Computed values

compound	space group	system	method	result
ErNiSb	F-43m	on the lattice of ErNiBi	PBEsol	theoretical energy band gap 0.00 eV
In2GaAlSb4	Amm2	+1% biaxial strain in the (001) plane, other dimensions held	r2SCAN	E(ε) − E(0) 2.147 meV/atom; average of the two in-plane principal stresses (tension taken as positive) 1.059 GPa